DFT results

LiCd<sub>2</sub>GaTe<sub>4</sub> [No. 121] by r²SCAN => compression modulus 35 GPa